Compound; Space group; Theory; Frequency of the lowest Γ-point optical mode (negative values denote imaginary frequencies) [cm^-1]
CaAg2SeTe; P3m1; r2SCAN; 54.99